Simulation summary

We ran HISS on Zr2IrCo3 (R-3m) and found that its lowest optical-branch frequency at the BZ center (negative for an imaginary mode) is 69.44 1/cm. When Na4Se3S (P3m1, No. 156) is calculated with MACE-MPA-0 (machine-learned potential), the lowest optical-branch frequency at the BZ center (negative for an imaginary mode) is 37.26 1/cm. When CdZn3STe3 (R3m, No. 160) is calculated with DFT-PBEsol, the lowest optical-branch frequency at the BZ center (negative for an imaginary mode) is 49.36 1/cm. We ran DFT-PBEsol on SrZrO3 (C2/m, No. 12) and found that its lowest optical-branch frequency at the BZ center (negative for an imaginary mode) is 92.24 1/cm, its κ_l,avg (300 K) is 6.363 W m⁻¹ K⁻¹ and its average lattice thermal conductivity of the isotopically pure crystal at room temperature is 6.386 W m⁻¹ K⁻¹. In experiments on SrZrO3 (Pnma), the thermal conductivity is 0.0226 W/(cm K) (ceramic, 298.2 K, 88% dense). When MoVS2Se2 (P3m1, No. 156) (at 3 GPa) is calculated with rVV10, the lowest optical-branch frequency at the BZ center (negative for an imaginary mode) is 34.17 1/cm. We ran SevenNet-0 (machine-learned potential) on Ba2Mg2As2O (I4/mmm, No. 139) (remark: doubtful: it relaxed to a cell whose proportions differ from the given one's by over 8%) and found that its lowest optical-branch frequency at the BZ center (negative for an imaginary mode) is -52.03 1/cm. We ran MACE-MPA-0 (machine-learned potential) on Pd2Ga3 (P-3m1, No. 164) and found that its lowest optical-branch frequency at the BZ center (negative for an imaginary mode) is 82.59 1/cm. When ZrIr2Pt (P4/mmm, No. 123) is calculated with PET-OMat-S (machine-learned potential), the lowest optical-branch frequency at the BZ center (negative for an imaginary mode) is 124.7 1/cm. We ran DFT-r2SCAN on AuInO2 (R-3m, No. 166) and found that its lowest optical-branch frequency at the BZ center (negative for an imaginary mode) is 96.66 1/cm. When SnSi3 (Imm2, No. 44) (-0.8% uniaxial strain along [001]) is calculated with DFT-HSE06, the lowest optical-branch frequency at the BZ center (negative for an imaginary mode) is 51.53 1/cm. We ran PET-MAD-S 1.6+D3(BJ) (machine-learned potential) on ZrGe5N8 (R-3m) and found that its lowest optical-branch frequency at the BZ center (negative for an imaginary mode) is 94.59 1/cm, its κ_l,avg (300 K) is 11.24 W m⁻¹ K⁻¹, its phonon thermal conductivity κ_ph in the plane normal to c at room temperature is 9.241 W m⁻¹ K⁻¹, its lattice thermal conductivity κ_L along c at room temperature is 15.24 W m⁻¹ K⁻¹ and its average lattice thermal conductivity of the isotopically pure crystal at room temperature is 11.66 W m⁻¹ K⁻¹. When Ca4GeTe5 (I4, No. 79) is calculated with DFT-r2SCAN, the lowest optical-branch frequency at the BZ center (negative for an imaginary mode) is 52.07 1/cm. We ran DFT-PBEsol on SrCa3S4 (P4/mmm, No. 123) and found that its lowest optical-branch frequency at the BZ center (negative for an imaginary mode) is 73.04 1/cm, its one-third of the trace of the high-frequency dielectric tensor is 5.121, its κ_l,avg (300 K) is 10.88 W m⁻¹ K⁻¹, its phonon thermal conductivity κ_ph in the plane normal to c at room temperature is 12.72 W m⁻¹ K⁻¹, its lattice thermal conductivity κ_L along c at room temperature is 7.179 W m⁻¹ K⁻¹ and its average lattice thermal conductivity of the isotopically pure crystal at room temperature is 11.16 W m⁻¹ K⁻¹. When Pt2NiAl (P4/mmm, No. 123) is calculated with DFT-PBEsol, the lowest optical-branch frequency at the BZ center (negative for an imaginary mode) is 85.98 1/cm. When Hf2Cr3Mn (R-3m, No. 166) is calculated with HISS, the lowest optical-branch frequency at the BZ center (negative for an imaginary mode) is 166.7 1/cm. When Cs2SrSnTe4 (I-42m, No. 121) (on the lattice of Rb2SrSnTe4) is calculated with PET-MAD-S 1.6 (machine-learned potential), the lowest optical-branch frequency at the BZ center (negative for an imaginary mode) is 38.43 1/cm. When Ir2MnAl (P4/mmm, No. 123) is calculated with DFT-r2SCAN, the lowest optical-branch frequency at the BZ center (negative for an imaginary mode) is 114.5 1/cm. When K2Ba2BiSb (P-4m2, No. 115) (-2.25% biaxial strain in the (100) plane) is calculated with DFT-r2SCAN, the lowest optical-branch frequency at the BZ center (negative for an imaginary mode) is 29.38 1/cm, the one-third of the trace of the high-frequency dielectric tensor is 5.806 and the long-wavelength index of refraction (isotropic average) is 2.409. When Sc2AsTe (P63/mmc) is calculated with DFT-PBEsol, the lowest optical-branch frequency at the BZ center (negative for an imaginary mode) is 82.58 1/cm. When InGaAsP (P-4m2, No. 115) (-1.5% uniaxial strain along [001]) is calculated with DFT-PBEsol, the lowest optical-branch frequency at the BZ center (negative for an imaginary mode) is 47.90 1/cm. When ScBiS3 (R3c, No. 161) (-0.8% uniaxial strain along [1-100]) is calculated with DFT-PBEsol, the lowest optical-branch frequency at the BZ center (negative for an imaginary mode) is 57.27 1/cm. When Sr2Mg3O5 (Immm, No. 71) (-0.8% uniaxial strain along [001]) is calculated with HISS, the lowest optical-branch frequency at the BZ center (negative for an imaginary mode) is -95.12 1/cm. When TiAg2Au (I4/mmm) is calculated with HSEsol, the lowest optical-branch frequency at the BZ center (negative for an imaginary mode) is 111.4 1/cm. We ran DFT-PBEsol on Ba2SrCa (Pmmm) and found that its lowest optical-branch frequency at the BZ center (negative for an imaginary mode) is 26.30 1/cm, its λ is 0.285 and its electronic mean free path ℓ at room temperature is 7.338 nm. When BaBi2Al2O7 (R32, No. 155) (-0.75% biaxial strain in the (0001) plane) is calculated with DFT-r2SCAN, the lowest optical-branch frequency at the BZ center (negative for an imaginary mode) is 34.03 1/cm. We ran DFT-PBEsol on RbLi2InBr5Cl (P1, No. 1) (at 1 GPa) and found that its lowest optical-branch frequency at the BZ center (negative for an imaginary mode) is 42.86 1/cm, its one-third of the trace of the high-frequency dielectric tensor is 3.174 and its long-wavelength index of refraction (isotropic average) is 1.782. We ran SevenNet-0 (machine-learned potential) on TiMo2 (Cmcm, No. 63) and found that its lowest optical-branch frequency at the BZ center (negative for an imaginary mode) is 93.47 1/cm. When monoclinic BaBiO3 (C2/m, No. 12) (+1% biaxial strain in the (001) plane) is calculated with SevenNet-l3i5 (machine-learned potential), the lowest optical-branch frequency at the BZ center (negative for an imaginary mode) is 39.43 1/cm. We ran DFT-HSE06 on Ba3Ag2Cd2As4 (P-3m1, No. 164) (on the lattice of Ba3Au2Cd2As4) and found that its lowest optical-branch frequency at the BZ center (negative for an imaginary mode) is 36.30 1/cm. When CdI2-type SiS2 (P-3m1) (+3% biaxial strain in the (0001) plane) is calculated with BEEF-vdW, the lowest optical-branch frequency at the BZ center (negative for an imaginary mode) is 221.1 1/cm. We ran PET-OMat-S (machine-learned potential) on TiNiPd2 (P4/mmm, No. 123) (at 9 GPa) and found that its lowest optical-branch frequency at the BZ center (negative for an imaginary mode) is 139.1 1/cm. We ran r2SCAN+D3(BJ) on AsSCl (P63mc, No. 186) and found that its lowest optical-branch frequency at the BZ center (negative for an imaginary mode) is 26.49 1/cm.